crystal, symmetry, system, functional, result
Ta₂Zr₂CN₃, Imm2, -, PBEsol, volume 11.7 A^3/atom
Re3Ir, Pm-3m, -2% biaxial strain in the (001) plane, PBEsol, volume 14.1 A^3/atom
wurtzite-derived Mg₂PN₃, -, "biaxially strained by +2.4% in the (100) plane, cell otherwise fixed", SCAN, directionally averaged hole effective mass (harmonic mean) 1.196 m_e
NiRuTi₂As₂, I4̄2d, -, vdW-DF3-opt1, directionally averaged hole effective mass (harmonic mean) 0.658 m_e